Relaxed structures from a DFT study of these cases:
- triisobutylaluminium adsorbed on amorphous Si3N4 with 4.3 NH2 and 4.3 NH per nm²
- the reaction N-H* + Al(iBu)3 → N-Al(iBu)2* + isobutane (Al(iBu)3 = triisobutylaluminium) on amorphous Si3N4 with 4.3 NH2 and 4.3 NH per nm²

They can include metastable forms and reference structures, such as a clean host or a free molecule. Learned potentials proposed many of the starting structures, and made any amorphous part.

A slab (AlC12H83N92Si62), relaxed in r2SCAN+rVV10 with the first 78 atoms held:
250
Lattice="14.8504 0 0 -0.2059 15.6823 0 0 0 32.5" pbc="T T F"
H 13.02 4.703 6
H 5.492 12.544 6
H 11.577 2.737 6.169
H 2.224 5.796 6.18
H 4.048 10.578 6.169
H 9.546 13.637 6.18
H 4.895 0.087 6.398
H 6.408 2.757 6.418
H 12.217 7.928 6.398
H 13.73 10.598 6.418
H 0.223 4.558 6.589
H 7.545 12.399 6.589
H 4.157 3.87 6.727
H 11.479 11.711 6.727
H 0.017 7.137 6.786
H 7.34 14.978 6.786
Si 12.192 3.86 6.898
Si 4.664 11.701 6.898
H 9.923 7.277 7.009
H 2.395 15.118 7.009
H 13.265 0.943 7.178
H 5.736 8.784 7.178
N 12.342 7.451 7.282
N 4.814 15.292 7.282
H 1.965 1.413 7.474
N 8.97 2.868 7.483
N 0.587 4.529 7.536
Si 2.178 5.07 7.478
H 9.287 9.254 7.474
N 1.441 10.709 7.483
N 7.909 12.37 7.536
Si 9.501 12.911 7.478
N 3.631 4.099 7.553
H 8.647 6.42 7.608
H 5.314 6.986 7.606
N 10.953 11.94 7.553
H 1.118 14.262 7.608
H 12.636 14.827 7.606
Si 7.124 2.7 7.714
N 10.98 4.927 7.706
Si 14.446 10.541 7.714
N 3.452 12.768 7.706
N 5.484 6.014 7.828
N 12.807 13.855 7.828
Si 10.975 6.671 7.867
Si 13.918 7.426 7.882
Si 3.447 14.512 7.867
Si 6.389 15.267 7.882
N 8.33 5.551 8.019
N 0.802 13.392 8.019
N 13.073 3.293 8.276
N 5.545 11.134 8.276
N 2.119 1.667 8.433
Si 9.514 4.366 8.401
N 9.441 9.508 8.433
Si 1.986 12.207 8.401
N 6.909 1.189 8.522
Si 13.011 1.568 8.501
N 14.232 9.03 8.522
Si 5.483 9.41 8.501
Si 4.238 5.205 8.708
Si 11.56 13.046 8.708
Si 14.318 4.451 8.774
Si 6.811 5.541 8.783
N 2.79 6.118 8.84
Si 6.79 12.292 8.774
Si 14.133 13.382 8.783
N 10.112 13.959 8.84
Si 9.845 1.893 8.914
N 6.641 3.792 8.904
Si 2.317 9.734 8.914
N 13.964 11.633 8.904
N 11.346 1.037 8.985
N 3.818 8.878 8.985
N 14.023 6.166 9.137
N 6.495 14.007 9.137
N 10.729 7.092 9.543
N 3.201 14.934 9.543
Si 3.14 1.026 9.627
N 14.385 1.159 9.571
Si 0.96 2.186 9.618
Si 10.463 8.869 9.627
N 6.862 9.007 9.555
Si 8.285 10.034 9.617
N 9.86 3.39 9.788
Si 2.901 7.545 9.838
N 2.333 11.232 9.782
Si 10.222 15.387 9.84
N 9.026 0.71 9.887
N 1.501 8.554 9.895
N 4.619 1.691 9.994
Si 5.538 3.101 10.035
N 0.458 3.787 9.987
N 11.948 9.526 10
Si 12.866 10.938 10.044
N 7.759 11.627 10.005
Si 7.381 1.084 10.216
Si 14.705 8.933 10.218
N 4.675 4.537 10.343
N 6.418 6.388 10.317
N 12.007 12.382 10.348
N 13.772 14.212 10.331
N 2.139 1.843 10.816
Si 13.797 6.352 10.822
N 9.473 9.709 10.805
Si 6.283 14.18 10.825
Si 14.501 0.03 10.918
Si 6.988 7.876 10.895
N 6.763 2.473 11.107
Si 11.017 6.261 11.099
N 14.124 10.34 11.095
Si 3.523 14.095 11.091
N 6.358 0.107 11.246
N 12.505 5.333 11.264
N 13.68 7.962 11.257
N 4.998 13.157 11.278
Si 2.656 11.246 11.437
Si 10.18 3.418 11.453
Si 5.718 5.372 11.512
N 3.52 7.366 11.457
Si 13.058 13.197 11.527
N 10.832 15.216 11.459
Si 4.944 1.032 11.608
Si 0.703 4.348 11.607
N 0.398 5.983 11.58
N 8.427 7.311 11.614
Si 12.242 8.852 11.62
Si 8.023 12.184 11.628
N 7.728 13.821 11.59
N 2.441 12.933 11.739
N 0.862 15.142 11.713
N 11.704 2.669 11.846
N 9.947 5.096 11.756
N 4.177 10.496 11.816
N 11.071 7.671 12.143
N 3.56 15.516 12.12
N 2.302 4.327 12.238
N 9.631 12.171 12.235
N 13.677 0.749 12.279
Si 11.924 0.952 12.285
Si 2.678 2.661 12.269
N 6.166 8.601 12.257
Si 4.416 8.783 12.272
Si 10.017 10.508 12.259
Si 12.733 3.997 12.398
N 7.161 4.752 12.372
Si 8.515 5.786 12.426
Si 5.192 11.804 12.411
N 14.508 12.595 12.419
Si 1.023 13.597 12.427
N 9.075 2.645 12.506
Si 7.44 3.069 12.547
Si 3.101 5.923 12.543
H 0.537 6.458 12.468
N 1.564 10.494 12.515
Si 10.428 13.762 12.538
H 7.881 14.306 12.471
N 4.323 2.329 12.593
N 14.396 3.475 12.553
N 11.663 10.178 12.581
Si -0.08 10.898 12.559
N 6.865 11.331 12.617
Si 2.182 0.134 12.828
Si 9.461 7.962 12.842
N 4.751 5.659 12.902
N 12.074 13.474 12.889
Si 14.671 1.906 13.223
H 9.487 2.072 13.235
Si 7.168 9.727 13.239
H 1.973 9.869 13.202
N 1.596 1.687 13.319
N 8.943 9.551 13.31
H 12.127 10.455 13.441
H 4.777 2.592 13.462
H 5.076 5.168 13.723
N 2.119 6.484 13.825
H 12.442 13.179 13.782
N 9.444 14.328 13.819
N 11.331 0.916 13.921
N 12.313 4.623 13.943
N 8.988 6.645 13.877
N 3.817 8.764 13.901
N 1.743 14.384 13.928
N 6.743 2.501 14.03
H 11.445 5.134 14.016
N 14.064 10.315 14.027
N 4.643 12.295 13.98
H 2.667 13.967 14.082
H 6.835 1.515 14.244
H 2.197 7.419 14.194
H 14.158 9.326 14.222
H 9.551 15.259 14.192
H 3.72 12.004 14.272
H 11.616 0.083 14.429
H 11.749 1.695 14.424
H 1.657 5.826 14.433
H 4.069 7.928 14.419
H 4.208 9.548 14.417
H 9.058 13.662 14.47
H 9.527 6.273 14.645
H 12.463 4.03 14.748
H 5.288 12.112 14.736
N 13.978 1.96 14.804
H 7.005 3.032 14.85
N 6.547 9.603 14.845
H 14.338 10.829 14.856
H 3.583 0.82 14.983
H 1.894 11.192 15.034
H 13.465 14.757 14.969
H 6.387 8.647 15.139
H 13.999 13.131 15.239
H 13.943 1.075 15.298
H 14.463 2.617 15.405
H 7.151 10.035 15.534
H 2.903 3.098 15.591
C 14.005 14.135 15.7
Al 1.118 14.515 15.838
H 4.631 2.861 15.923
H 1.583 9.768 16.03
C 2.008 10.777 16.04
C 3.419 1.043 16.05
H 1.309 1.394 16.102
H 11.246 13.877 16.086
C 3.62 2.55 16.21
H 3.08 10.679 16.243
H 12.017 12.329 16.446
C 1.996 0.617 16.451
H 5.494 0.596 16.534
H 4.206 14.885 16.657
C 4.487 0.278 16.825
C 11.865 13.346 16.819
H 12.536 0.37 16.907
H 0.284 11.711 16.891
H 3.035 13.012 16.858
C 1.946 13.096 16.987
C 13.2 14.069 17.004
C 1.368 11.678 17.087
H 3.458 2.845 17.251
H 1.936 0.651 17.551
C 12.965 15.463 17.58
H 14.111 0.323 17.714
H 13.782 13.502 17.744
H 11.296 13.281 17.752
H 4.379 0.453 17.9
H 1.842 13.584 17.971
H 1.143 10.053 18.534
C 1.553 11.066 18.475
H 12.457 15.42 18.546
H 2.618 11.015 18.722
H 1.066 11.674 19.24

A slab (AlC12H83N92Si62), relaxed in r2SCAN+rVV10 with the first 78 atoms held:
250
Lattice="14.8504 0 0 -0.2059 15.6823 0 0 0 32.5" pbc="T T F"
H 13.02 4.703 6
H 5.492 12.544 6
H 11.577 2.737 6.169
H 2.224 5.796 6.18
H 4.048 10.578 6.169
H 9.546 13.637 6.18
H 4.895 0.087 6.398
H 6.408 2.757 6.418
H 12.217 7.928 6.398
H 13.73 10.598 6.418
H 0.223 4.558 6.589
H 7.545 12.399 6.589
H 4.157 3.87 6.727
H 11.479 11.711 6.727
H 0.017 7.137 6.786
H 7.34 14.978 6.786
Si 12.192 3.86 6.898
Si 4.664 11.701 6.898
H 9.923 7.277 7.009
H 2.395 15.118 7.009
H 13.265 0.943 7.178
H 5.736 8.784 7.178
N 12.342 7.451 7.282
N 4.814 15.292 7.282
H 1.965 1.413 7.474
N 8.97 2.868 7.483
N 0.587 4.529 7.536
Si 2.178 5.07 7.478
H 9.287 9.254 7.474
N 1.441 10.709 7.483
N 7.909 12.37 7.536
Si 9.501 12.911 7.478
N 3.631 4.099 7.553
H 8.647 6.42 7.608
H 5.314 6.986 7.606
N 10.953 11.94 7.553
H 1.118 14.262 7.608
H 12.636 14.827 7.606
Si 7.124 2.7 7.714
N 10.98 4.927 7.706
Si 14.446 10.541 7.714
N 3.452 12.768 7.706
N 5.484 6.014 7.828
N 12.807 13.855 7.828
Si 10.975 6.671 7.867
Si 13.918 7.426 7.882
Si 3.447 14.512 7.867
Si 6.389 15.267 7.882
N 8.33 5.551 8.019
N 0.802 13.392 8.019
N 13.073 3.293 8.276
N 5.545 11.134 8.276
N 2.119 1.667 8.433
Si 9.514 4.366 8.401
N 9.441 9.508 8.433
Si 1.986 12.207 8.401
N 6.909 1.189 8.522
Si 13.011 1.568 8.501
N 14.232 9.03 8.522
Si 5.483 9.41 8.501
Si 4.238 5.205 8.708
Si 11.56 13.046 8.708
Si 14.318 4.451 8.774
Si 6.811 5.541 8.783
N 2.79 6.118 8.84
Si 6.79 12.292 8.774
Si 14.133 13.382 8.783
N 10.112 13.959 8.84
Si 9.845 1.893 8.914
N 6.641 3.792 8.904
Si 2.317 9.734 8.914
N 13.964 11.633 8.904
N 11.346 1.037 8.985
N 3.818 8.878 8.985
N 14.023 6.166 9.137
N 6.495 14.007 9.137
N 10.729 7.092 9.543
N 3.201 14.934 9.543
Si 3.14 1.027 9.629
N 14.386 1.174 9.564
Si 0.963 2.195 9.616
Si 10.45 8.859 9.637
N 6.849 8.997 9.571
Si 8.274 10.02 9.614
N 9.877 3.385 9.783
Si 2.895 7.545 9.842
N 2.321 11.232 9.79
Si 10.224 15.385 9.845
N 9.028 0.707 9.889
N 1.492 8.56 9.898
N 4.626 1.682 10.005
Si 5.548 3.093 10.042
N 0.45 3.793 9.995
N 11.924 9.538 9.987
Si 12.84 10.94 10.006
N 7.776 11.624 9.984
Si 7.385 1.087 10.217
Si 14.688 8.918 10.219
N 4.68 4.533 10.343
N 6.444 6.367 10.333
N 11.996 12.381 10.339
N 13.739 14.235 10.304
N 2.15 1.868 10.807
Si 13.809 6.338 10.819
N 9.433 9.665 10.822
Si 6.278 14.187 10.825
Si 14.512 0.035 10.897
Si 6.966 7.869 10.921
N 6.808 2.493 11.087
Si 11.039 6.285 11.097
N 13.989 10.286 11.15
Si 3.501 14.102 11.099
N 13.67 7.937 11.226
N 6.362 0.115 11.26
N 12.516 5.34 11.289
N 4.987 13.168 11.264
Si 10.189 3.429 11.448
Si 5.722 5.352 11.523
N 3.505 7.371 11.459
Si 2.648 11.264 11.456
Si 13.072 13.194 11.49
N 10.832 15.2 11.47
Si 4.922 1.009 11.621
Si 0.709 4.343 11.618
N 0.403 5.978 11.589
Si 12.308 8.927 11.625
Si 8.027 12.171 11.605
N 7.729 13.811 11.587
N 0.898 15.149 11.607
N 9.934 5.118 11.683
N 8.376 7.301 11.717
N 4.173 10.506 11.828
N 2.435 12.94 11.757
N 11.708 2.671 11.872
N 11.089 7.716 12.13
N 3.544 15.51 12.145
N 2.31 4.328 12.237
N 9.628 12.133 12.228
N 13.685 0.74 12.273
Si 11.931 0.941 12.295
Si 2.691 2.663 12.263
N 6.134 8.583 12.281
Si 4.387 8.794 12.281
Si 9.969 10.455 12.288
N 14.513 12.572 12.314
Si 12.727 3.99 12.405
N 7.155 4.734 12.428
Si 8.52 5.742 12.41
Si 5.209 11.825 12.393
Si 0.997 13.62 12.413
N 9.096 2.666 12.513
Si 3.101 5.922 12.544
H 0.548 6.472 12.465
N 1.546 10.511 12.525
Si 10.43 13.725 12.533
H 7.848 14.276 12.48
N 4.343 2.341 12.584
Si 7.449 3.038 12.558
N 14.397 3.474 12.575
Si -0.099 10.882 12.571
N 6.872 11.296 12.554
N 11.618 10.147 12.691
Si 2.135 0.116 12.84
H 12.063 11.047 12.846
N 4.75 5.657 12.893
Si 9.495 7.939 12.853
N 12.074 13.357 12.865
H 1.924 9.785 13.126
Si 14.688 1.893 13.228
Si 7.135 9.724 13.234
N 1.613 1.701 13.313
H 9.525 2.136 13.265
N 8.911 9.494 13.349
H 4.777 2.553 13.477
H 5.083 5.211 13.735
N 2.13 6.464 13.841
H 12.488 13.299 13.782
N 11.32 0.907 13.919
N 12.119 4.609 13.903
N 9.238 6.493 13.91
N 3.753 8.782 13.897
N 4.796 12.432 13.946
N 9.504 14.268 13.858
N 1.45 14.479 13.87
N 6.768 2.355 13.998
H 10.139 6.001 14.011
N 14.178 10.159 14.006
H 6.854 1.348 14.079
H 3.905 12.894 14.053
H 12.513 5.502 14.178
H 2.155 7.405 14.198
H 9.46 15.227 14.163
H 13.213 10.042 14.268
H 11.489 0.046 14.427
H 1.653 5.8 14.427
H 4.005 7.968 14.447
H 4.1 9.591 14.402
H 9.003 13.613 14.435
H 11.761 1.643 14.463
H 1.98 14.106 14.644
H 12.151 3.988 14.701
H 5.019 11.853 14.743
N 14.011 1.856 14.818
N 6.456 9.757 14.816
H -0.061 10.139 14.807
H 7.09 2.767 14.865
H 5.833 6.917 15.082
H 13.956 0.929 15.223
H 6.275 8.852 15.23
H 9.005 3.94 15.392
H 11.096 7.875 15.437
H 14.506 2.45 15.472
H 6.562 4.627 15.524
H 7.026 10.279 15.472
H 11.32 10.304 15.472
H 4.799 4.74 15.734
Al 9.014 6.472 15.931
H 10.53 4.409 16.07
C 5.767 5.072 16.125
C 5.895 6.591 16.134
C 9.445 4.533 16.212
H 9.18 9.479 16.276
C 10.492 7.767 16.355
H 3.753 6.892 16.478
C 11.149 10.222 16.549
C 7.25 7.023 16.708
H 8.864 1.868 16.765
C 10.078 9.169 16.831
C 4.717 7.201 16.897
H 7.256 8.111 16.854
H 4.756 8.294 16.896
H 10.862 11.211 16.924
H 12.095 9.943 17.026
H 5.856 4.678 17.141
H 11.194 7.348 17.092
H 10.468 2.225 17.406
C 9.397 2.388 17.567
C 9.087 3.885 17.552
H 8.009 4.002 17.725
H 7.301 6.628 17.739
H 4.745 6.878 17.942
C 9.729 9.15 18.316
H 9.124 1.917 18.517
H 8.964 8.402 18.537
H 10.898 4.51 18.558
C 9.814 4.584 18.699
H 9.566 5.648 18.744
H 9.362 10.121 18.66
H 10.616 8.899 18.907
H 9.57 4.139 19.666

A slab (H56N92Si62), relaxed in r2SCAN+rVV10 with the first 78 atoms held:
210
Lattice="14.8504 0 0 -0.2059 15.6823 0 0 0 32.5" pbc="T T F"
H 13.02 4.703 6
H 5.492 12.544 6
H 11.577 2.737 6.169
H 2.224 5.796 6.18
H 4.048 10.578 6.169
H 9.546 13.637 6.18
H 4.895 0.087 6.398
H 6.408 2.757 6.418
H 12.217 7.928 6.398
H 13.73 10.598 6.418
H 0.223 4.558 6.589
H 7.545 12.399 6.589
H 4.157 3.87 6.727
H 11.479 11.711 6.727
H 0.017 7.137 6.786
H 7.34 14.978 6.786
Si 12.192 3.86 6.898
Si 4.664 11.701 6.898
H 9.923 7.277 7.009
H 2.395 15.118 7.009
H 13.265 0.943 7.179
H 5.736 8.784 7.179
N 12.342 7.451 7.282
N 4.814 15.292 7.282
H 1.965 1.413 7.474
N 8.97 2.868 7.483
N 0.587 4.529 7.536
Si 2.178 5.07 7.478
H 9.287 9.254 7.474
N 1.441 10.709 7.483
N 7.909 12.37 7.536
Si 9.501 12.911 7.478
N 3.631 4.099 7.553
H 8.647 6.42 7.608
H 5.314 6.986 7.606
N 10.953 11.94 7.553
H 1.118 14.262 7.608
H 12.636 14.827 7.606
Si 7.124 2.7 7.714
N 10.98 4.927 7.706
Si 14.446 10.541 7.714
N 3.452 12.768 7.706
N 5.484 6.014 7.828
N 12.807 13.855 7.828
Si 10.975 6.671 7.867
Si 13.918 7.426 7.882
Si 3.447 14.512 7.867
Si 6.389 15.267 7.882
N 8.33 5.551 8.019
N 0.802 13.392 8.019
N 13.073 3.293 8.275
N 5.545 11.134 8.275
N 2.119 1.667 8.433
Si 9.514 4.366 8.401
N 9.441 9.508 8.433
Si 1.986 12.207 8.401
N 6.909 1.189 8.522
Si 13.011 1.568 8.501
N 14.232 9.03 8.522
Si 5.483 9.409 8.501
Si 4.238 5.205 8.707
Si 11.56 13.046 8.707
Si 14.318 4.451 8.774
Si 6.811 5.541 8.783
N 2.79 6.118 8.839
Si 6.79 12.292 8.774
Si 14.133 13.382 8.783
N 10.112 13.959 8.839
Si 9.845 1.893 8.914
N 6.641 3.792 8.904
Si 2.317 9.735 8.914
N 13.963 11.633 8.904
N 11.346 1.037 8.985
N 3.818 8.878 8.985
N 14.023 6.166 9.137
N 6.495 14.007 9.137
N 10.729 7.092 9.543
N 3.201 14.934 9.543
Si 3.139 1.026 9.628
N 14.388 1.168 9.559
Si 0.962 2.193 9.616
Si 10.461 8.867 9.629
N 6.86 9.009 9.56
Si 8.285 10.035 9.616
N 9.861 3.391 9.788
Si 2.902 7.545 9.838
N 2.334 11.232 9.788
Si 10.224 15.386 9.838
N 9.028 0.709 9.892
N 1.5 8.55 9.891
N 4.623 1.684 9.998
Si 5.543 3.096 10.039
N 0.449 3.791 9.996
N 11.945 9.525 9.999
Si 12.865 10.937 10.04
N 7.771 11.632 9.995
Si 7.382 1.085 10.216
Si 14.704 8.926 10.217
N 4.678 4.534 10.343
N 6.419 6.386 10.316
N 12 12.376 10.343
N 13.742 14.227 10.316
N 2.149 1.867 10.808
Si 13.797 6.343 10.823
N 9.471 9.708 10.808
Si 6.269 14.185 10.823
Si 14.513 0.032 10.896
Si 6.984 7.874 10.896
N 6.789 2.483 11.095
Si 11.023 6.259 11.101
N 14.113 10.325 11.094
Si 3.493 14.101 11.101
N 6.358 0.112 11.254
N 12.507 5.324 11.27
N 13.679 7.953 11.254
N 4.979 13.166 11.269
Si 10.184 3.418 11.45
Si 5.72 5.369 11.51
N 3.517 7.37 11.458
Si 2.656 11.259 11.451
Si 13.043 13.211 11.511
N 10.838 15.211 11.458
Si 4.926 1.013 11.615
Si 0.704 4.341 11.619
N 0.393 5.975 11.591
N 8.425 7.31 11.617
Si 12.248 8.854 11.615
Si 8.027 12.182 11.618
N 7.716 13.817 11.59
N 0.898 15.151 11.617
N 11.71 2.663 11.834
N 9.952 5.095 11.758
N 4.182 10.505 11.835
N 2.424 12.937 11.76
N 11.074 7.671 12.142
N 3.547 15.514 12.142
N 2.308 4.33 12.238
N 9.631 12.171 12.238
N 13.688 0.747 12.263
Si 11.938 0.946 12.273
Si 2.692 2.664 12.261
N 6.16 8.588 12.264
Si 4.41 8.789 12.275
Si 10.013 10.505 12.261
Si 12.739 3.982 12.399
N 7.163 4.753 12.375
Si 8.518 5.784 12.425
Si 5.211 11.826 12.398
N 14.485 12.594 12.377
Si 0.989 13.626 12.426
N 9.085 2.655 12.517
Si 7.446 3.07 12.541
Si 3.103 5.923 12.541
H 0.53 6.464 12.469
N 1.556 10.494 12.516
Si -0.082 10.91 12.541
Si 10.425 13.764 12.542
H 7.848 14.305 12.469
N 4.341 2.337 12.584
N 14.401 3.462 12.579
N 11.662 10.177 12.584
N 6.873 11.306 12.579
Si 2.143 0.118 12.84
Si 9.464 7.959 12.84
N 4.754 5.662 12.898
N 12.076 13.504 12.899
Si 14.696 1.88 13.223
H 9.497 2.063 13.229
Si 7.167 9.723 13.223
H 1.97 9.905 13.231
N 1.621 1.704 13.316
N 8.942 9.544 13.316
H 4.801 2.602 13.448
H 12.12 10.438 13.451
H 5.084 5.175 13.72
H 12.406 13.019 13.72
N 2.14 6.471 13.843
N 9.467 14.307 13.849
N 11.334 0.917 13.906
N 8.997 6.64 13.879
N 3.804 8.762 13.907
N 1.468 14.483 13.88
N 6.746 2.504 14.03
N 12.317 4.572 13.96
N 14.069 10.342 14.029
N 4.792 12.423 13.958
H 11.404 4.987 14.079
H 3.879 12.838 14.071
H 6.827 1.512 14.223
H 2.163 7.416 14.19
H 14.157 9.352 14.226
H 9.474 15.256 14.187
H 11.573 0.07 14.409
H 11.746 1.688 14.424
H 1.596 5.823 14.388
H 4.049 7.918 14.413
H 4.214 9.535 14.423
H 8.91 13.662 14.383
H 9.567 6.262 14.621
H 2.031 14.106 14.628
H 12.56 3.986 14.747
H 5.036 11.843 14.749
N 14.054 1.803 14.831
H 7.065 3.012 14.845
N 6.52 9.658 14.83
H 14.374 10.856 14.846
H 13.895 0.854 15.146
H 6.384 8.711 15.163
H 14.659 2.252 15.509
H 7.118 10.132 15.497

A slab (AlC8H73N92Si62), relaxed in r2SCAN+rVV10 with the first 78 atoms held:
236
Lattice="14.8504 0 0 -0.2059 15.6823 0 0 0 32.5" pbc="T T F"
H 13.02 4.703 6
H 5.492 12.544 6
H 11.577 2.737 6.169
H 2.224 5.796 6.18
H 4.048 10.578 6.169
H 9.546 13.637 6.18
H 4.895 0.087 6.398
H 6.408 2.757 6.418
H 12.217 7.928 6.398
H 13.73 10.598 6.418
H 0.223 4.558 6.589
H 7.545 12.399 6.589
H 4.157 3.87 6.727
H 11.479 11.711 6.727
H 0.017 7.137 6.786
H 7.34 14.978 6.786
Si 12.192 3.86 6.898
Si 4.664 11.701 6.898
H 9.923 7.277 7.009
H 2.395 15.118 7.009
H 13.265 0.943 7.179
H 5.736 8.784 7.179
N 12.342 7.451 7.282
N 4.814 15.292 7.282
H 1.965 1.413 7.474
N 8.97 2.868 7.483
N 0.587 4.529 7.536
Si 2.178 5.07 7.478
H 9.287 9.254 7.474
N 1.441 10.709 7.483
N 7.909 12.37 7.536
Si 9.501 12.911 7.478
N 3.631 4.099 7.553
H 8.647 6.42 7.608
H 5.314 6.986 7.606
N 10.953 11.94 7.553
H 1.118 14.262 7.608
H 12.636 14.827 7.606
Si 7.124 2.7 7.714
N 10.98 4.927 7.706
Si 14.446 10.541 7.714
N 3.452 12.768 7.706
N 5.484 6.014 7.828
N 12.807 13.855 7.828
Si 10.975 6.671 7.867
Si 13.918 7.426 7.882
Si 3.447 14.512 7.867
Si 6.389 15.267 7.882
N 8.33 5.551 8.019
N 0.802 13.392 8.019
N 13.073 3.293 8.275
N 5.545 11.134 8.275
N 2.119 1.667 8.433
Si 9.514 4.366 8.401
N 9.441 9.508 8.433
Si 1.986 12.207 8.401
N 6.909 1.189 8.522
Si 13.011 1.568 8.501
N 14.232 9.03 8.522
Si 5.483 9.409 8.501
Si 4.238 5.205 8.707
Si 11.56 13.046 8.707
Si 14.318 4.451 8.774
Si 6.811 5.541 8.783
N 2.79 6.118 8.839
Si 6.79 12.292 8.774
Si 14.133 13.382 8.783
N 10.112 13.959 8.839
Si 9.845 1.893 8.914
N 6.641 3.792 8.904
Si 2.317 9.735 8.914
N 13.963 11.633 8.904
N 11.346 1.037 8.985
N 3.818 8.878 8.985
N 14.023 6.166 9.137
N 6.495 14.007 9.137
N 10.729 7.092 9.543
N 3.201 14.934 9.543
Si 3.136 1.024 9.631
N 14.387 1.169 9.564
Si 0.963 2.195 9.616
Si 10.462 8.868 9.629
N 6.861 9.01 9.559
Si 8.285 10.036 9.615
N 9.851 3.393 9.783
Si 2.907 7.548 9.834
N 2.333 11.233 9.788
Si 10.223 15.385 9.833
N 9.028 0.711 9.895
N 1.502 8.549 9.891
N 4.617 1.687 10
Si 5.539 3.098 10.036
N 0.456 3.793 9.991
N 11.946 9.526 10
Si 12.868 10.936 10.041
N 7.771 11.633 9.996
Si 7.379 1.084 10.217
Si 14.707 8.925 10.216
N 4.68 4.538 10.344
N 6.43 6.387 10.313
N 12.002 12.376 10.344
N 13.744 14.226 10.319
N 2.143 1.862 10.817
Si 13.802 6.343 10.83
N 9.471 9.71 10.807
Si 6.271 14.183 10.822
Si 14.517 0.029 10.895
Si 6.996 7.874 10.896
N 6.77 2.476 11.103
Si 11.03 6.261 11.111
N 14.119 10.326 11.092
Si 3.496 14.101 11.103
N 6.356 0.11 11.253
N 12.518 5.331 11.31
N 13.681 7.955 11.253
N 4.981 13.168 11.272
Si 10.188 3.416 11.438
N 3.543 7.374 11.443
Si 2.66 11.258 11.45
N 10.849 15.205 11.446
Si 5.736 5.369 11.507
Si 13.045 13.207 11.513
Si 4.931 1.021 11.617
Si 0.715 4.355 11.608
N 0.408 5.986 11.579
N 8.434 7.31 11.62
Si 12.252 8.857 11.616
Si 8.032 12.183 11.618
N 7.719 13.819 11.59
N 0.896 15.149 11.623
N 11.715 2.649 11.772
N 9.962 5.091 11.76
N 4.19 10.509 11.824
N 2.427 12.937 11.762
N 11.079 7.677 12.145
N 3.546 15.518 12.139
Si 11.933 0.954 12.244
N 2.314 4.335 12.243
N 9.636 12.173 12.235
N 13.691 0.753 12.272
Si 2.69 2.669 12.267
N 6.174 8.593 12.262
Si 4.425 8.795 12.267
Si 10.018 10.506 12.259
Si 12.721 3.963 12.427
N 7.178 4.752 12.368
Si 8.531 5.784 12.429
Si 5.216 11.825 12.399
N 14.487 12.59 12.381
Si 0.99 13.62 12.431
N 9.087 2.66 12.509
Si 7.447 3.07 12.54
Si 3.125 5.934 12.524
H 0.574 6.476 12.455
N 1.562 10.493 12.515
Si -0.078 10.903 12.544
Si 10.431 13.765 12.54
H 7.847 14.305 12.47
N 4.329 2.326 12.602
N 14.406 3.475 12.562
N 11.67 10.186 12.579
N 6.879 11.309 12.582
Si 2.144 0.114 12.841
Si 9.471 7.958 12.848
N 4.77 5.656 12.893
N 12.082 13.513 12.901
Si 14.702 1.903 13.176
H 9.469 1.99 13.165
Si 7.177 9.725 13.227
H 1.978 9.914 13.237
N 1.603 1.701 13.329
N 8.952 9.546 13.317
H 4.811 2.639 13.438
H 12.116 10.425 13.459
H 5.102 5.192 13.725
H 12.407 13.022 13.722
N 2.151 6.547 13.773
N 9.473 14.303 13.849
N 11.313 0.947 13.857
N 9.009 6.637 13.882
N 3.828 8.787 13.903
N 1.47 14.483 13.884
N 6.748 2.499 14.026
N 12.278 4.26 14.042
N 14.074 10.324 14.027
N 4.793 12.412 13.96
H 11.343 4.649 14.122
H 2.231 7.504 14.083
H 3.873 12.808 14.085
H 6.767 1.498 14.187
H 14.155 9.331 14.217
H 9.459 15.254 14.178
H 11.38 1.825 14.354
H 1.688 5.934 14.421
H 4.08 7.956 14.427
H 4.23 9.574 14.403
H 8.903 13.657 14.37
H 11.517 0.171 14.471
H 9.586 6.253 14.617
H 2.036 14.105 14.629
H 7.126 2.951 14.85
N 6.538 9.657 14.835
H 5.066 11.847 14.753
N 14.085 1.911 14.879
H 13.685 6.367 14.89
H 14.374 10.829 14.851
H 13.599 1.037 15.068
H 6.398 8.71 15.168
H 9.807 3.284 15.339
H 0.168 7.437 15.385
H 0.06 1.906 15.476
H 0.785 4.96 15.476
H 7.141 10.124 15.502
Al 12.904 3.454 15.584
C 14.33 6.657 15.723
C 0.233 5.453 16.293
C 10.041 3.279 16.416
H 10.862 5.308 16.384
H 11.301 1.526 16.478
H 13.698 7.092 16.505
C 11.41 2.609 16.625
H 8.817 1.51 16.738
H 9.122 5.24 16.714
C 14.101 4.414 16.836
C 10.076 4.733 16.887
H 1.969 6.627 16.919
H 7.946 3.032 17.008
C 8.913 2.529 17.123
C 1.252 5.911 17.335
H 14.659 3.653 17.406
H 13.464 4.899 17.592
H 11.669 2.712 17.691
H 1.813 5.065 17.738
H 10.288 4.776 17.959
H 9.118 2.459 18.195
H 0.739 6.398 18.169
